## gaseous GaH2(hmds), name: (bis(trimethylsilyl)amido)dihydridogallium
PBE0-D3(BJ)//ωB97X-D3(BJ) results
remark: not checked against measurements
adiabatic IP: 7.76 eV
electron affinity E(optimized neutral) − E(optimized anion): 0.46 eV
vertical detachment energy (VDE) of the anion: 1.48 eV

## gaseous Ni(dmae), name: (2-dimethylaminoethoxo)nickel
ωB97M-V//ωB97X-D3(BJ) results
remark: not checked against measurements
adiabatic IP: 6.48 eV

## gaseous Sn(allyl)Cl3, name: (allyl)trichlorotin
r²SCAN-D4//ωB97X-D3(BJ) results
remark: not checked against measurements
adiabatic IP: 8.80 eV

## gaseous SeMe(NiPr2), name: (diisopropylamido)(methyl)selenium
PBE0-D3(BJ)//ωB97X-D3(BJ) results
remark: not checked against measurements; the ion is at best metastable
adiabatic IP: 6.85 eV